Computed values

We ran GGA-PBEsol on rhombohedral Sn4As3 [R-3m] (+2.4% uniaxial strain along [1-100]) (remark: doubtful) and found that its density of states N(E) averaged over approximately EF ± 0.2 eV is 0.365 states/eV per atom. When orthorhombic TaFe [Cmmm] is calculated with GGA-PBEsol, the net magnetic moment μ is 0.00 μ_B/atom. We ran GLLB-SC on KSrTiBiO6 [F-43m] and found that its calculated minimum direct band gap is 2.092 eV. We ran GGA-PBEsol on orthorhombic SbNbO4 [Cmmm] and found that its d_max from Nb to its first coordination shell is 2.043 angstrom. When Ba2SrTi3O9 [Cm] (+1% biaxial strain in the (001) plane) is calculated with rigid-ion Morse (force field) (remark: doubtful), the volume is 12.8 A^3/atom. We ran GGA-PBE on orthorhombic SrCdAsBr [Pmm2] and found that its calculated bandgap energy is 0.28 eV. We ran revTPSS on Hf2MoN3 [Immm] (at 12 GPa) and found that its density of states N(E) averaged over approximately EF ± 0.2 eV is 0.344 states/eV per atom. We ran GGA-PBE on Sr2RuO2S2 [I4/mmm] (remark: doubtful: it includes the strain energy of another functional's geometry) and found that its enthalpy of formation is -1.63 eV atom⁻¹. We ran r2SCAN+rVV10 on tetragonal Pb2CuTeO6 [I4/m] (-1% biaxial strain in the (001) plane) and found that its electron effective mass m* is 1.66 m_0. We ran rev-vdW-DF2 on tetragonal ZnCu2SnO4 [P4mm] (at 4.5 GPa) and found that its volume is 12.4 A^3/atom. We ran GGA-PBE on tetragonal FePt2Ni [P4/mmm] (remark: not the ground state) and found that its enthalpy of formation is -0.21 eV atom⁻¹. When rhombohedral ordered Ga0.8Al0.2P [R3m] is calculated with vdW-DF-C09, the enthalpy of formation is -0.42 eV atom⁻¹.